Computed values

WCr2P3 (space group P-6m2) was studied in r²SCAN, where its heat of formation equals -0.40 eV atom⁻¹.